First-principles data

Formula & Case & Theory & Remark & Result \\
\hline
pristine surface of amorphous InGaZnO$_{4}$ & surface Zn atom (bonded to 3 O, and to O of the adsorbate; 1.5 Å below the adsorbate-free surface's top heavy atom) beside reacted H2O2 (split into HO2 (on Zn) and H (on O)), coverage 0.86 per nm² & r2SCAN ΔSCF on r2SCAN+rVV10 geometries & its lab check passed, but had no case like this; one small patch, and a learned potential made the glass; other products may be lower & core-level Zn 2p3/2 binding-energy shift (relative to the substrate's own line) 0.11 eV; initial-state part of the Zn 2p3/2 shift (relative to the substrate's own line) -0.12 eV; final-state (screening) part of the Zn 2p3/2 shift (relative to the substrate's own line) 0.23 eV \\
ZnO(0001) (wurtzite, hydroxylated, 5.6 bridging OH/nm²) & surface Zn atom (bonded to 4 O; 1.3 Å below the adsorbate-free surface's top heavy atom; one of 2 alike) beside the adsorbed product of the step O-H* + AlCl3 → O-AlCl2* + HCl, coverage 0.92 per nm² & r2SCAN ΔSCF on r2SCAN+rVV10 geometries & its lab check passed, but had no case like this; the slab has an unscreened polarization field; the slab's own field lowers the top's lines by roughly 0.2 eV against the substrate's; the product may have lower forms & core-level Zn 2p3/2 binding-energy shift (relative to the substrate's own line) 0.43 eV; initial-state part of the Zn 2p3/2 shift (relative to the substrate's own line) 0.21 eV \\
bare zinc-blende ZnS(110) & surface Zn atom (bonded to 4 S; 2.0 Å below the surface's top heavy atom; one of 6 alike) & r2SCAN ΔSCF on r2SCAN+rVV10 geometries & its lab check passed, but had no case like this & core-level Zn 2p3/2 binding-energy shift (relative to the substrate's own line) -0.04 eV; initial-state part of the Zn 2p3/2 shift (relative to the substrate's own line) -0.11 eV; final-state (screening) part of the Zn 2p3/2 shift (relative to the substrate's own line) 0.07 eV \\
Al$_{2}$O$_{3}$(0001) (α phase, clean surface) & Zn atom (in C2H5Zn; bonded to C, and to 3 O of the surface) of reacted ZnEt2 (split into C2H5Zn (on O) and C2H5 (on Al)), coverage 0.73 per nm² & HSE06 ΔSCF on r2SCAN+rVV10 geometries & not checked against measurements; other products may be lower & core-level Zn 2p3/2 binding-energy shift (relative to Zn bonded to 2 C in gaseous ZnEt2) -1.70 eV \\
adsorbate-free W (110) facet & Zn atom (in C2H5Zn; bonded to C, and to 3 W of the surface) of reacted ZnEt2 (split into C2H5Zn (on W) and C2H5 (on W)), coverage 0.88 per nm² & r2SCAN ΔSCF on r2SCAN+rVV10 geometries & not checked against measurements; other products may be lower & core-level Zn 2p3/2 binding-energy shift (relative to Zn bonded to 2 C in gaseous ZnEt2, after adding the adsorbate-free surface's work function) -2.55 eV; initial-state part of the Zn 2p3/2 shift (relative to Zn bonded to 2 C in gaseous ZnEt2, after adding the adsorbate-free surface's work function) 0.82 eV; final-state (screening) part of the Zn 2p3/2 shift (relative to Zn bonded to 2 C in gaseous ZnEt2, after adding the adsorbate-free surface's work function) -3.37 eV \\
β-Si$_{3}$N$_{4}$(0001) surface with 6.0 NH$_{2}$ and 6.0 NH groups per nm² & Zn atom (in C2H5Zn; bonded to C, and to 2 N of the surface) of the adsorbed product of the step N-H* + ZnEt2 → N-ZnEt* + C2H6, coverage 0.67 per nm² & r2SCAN ΔSCF on r2SCAN+rVV10 geometries & not checked against measurements; the product may have lower forms & core-level Zn 2p3/2 binding-energy shift (relative to Zn bonded to 2 C in gaseous ZnEt2) -3.06 eV; initial-state part of the Zn 2p3/2 shift (relative to Zn bonded to 2 C in gaseous ZnEt2) -1.82 eV; final-state (screening) part of the Zn 2p3/2 shift (relative to Zn bonded to 2 C in gaseous ZnEt2) -1.24 eV \\
HfO$_{2}$(-111) (monoclinic, clean surface) & Zn atom (bonded to 2 C, and to 2 O of the surface) of intact adsorbed ZnEt2, coverage 0.76 per nm² & HSE06 ΔSCF on r2SCAN+rVV10 geometries & not checked against measurements & core-level Zn 2p3/2 binding-energy shift (relative to Zn bonded to 2 C in gaseous ZnEt2) -2.02 eV \\
adsorbate-free Rh (111) facet & Zn atom (in CH3Zn; bonded to C, and to 3 Rh of the surface) of reacted ZnMe2 (split into CH3Zn (on Rh) and CH3 (on Rh)), coverage 1.01 per nm² & PBEsol ΔSCF on r2SCAN+rVV10 geometries & not checked against measurements; other products may be lower & core-level Zn 2p3/2 binding-energy shift (relative to Zn bonded to 2 C in gaseous ZnMe2, after adding the adsorbate-free surface's work function) -2.62 eV \\
adsorbate-free Mo (110) facet & Zn atom (in C2H5Zn; bonded to C, and to 3 Mo of the surface) of the adsorbed product of the step ZnEt2 → ZnEt* + Et*, coverage 0.89 per nm² & r2SCAN ΔSCF on r2SCAN+rVV10 geometries & not checked against measurements; the product may have lower forms & core-level Zn 2p3/2 binding-energy shift (relative to Zn bonded to 2 C in gaseous ZnEt2, after adding the adsorbate-free surface's work function) -2.83 eV; initial-state part of the Zn 2p3/2 shift (relative to Zn bonded to 2 C in gaseous ZnEt2, after adding the adsorbate-free surface's work function) 0.56 eV; final-state (screening) part of the Zn 2p3/2 shift (relative to Zn bonded to 2 C in gaseous ZnEt2, after adding the adsorbate-free surface's work function) -3.39 eV \\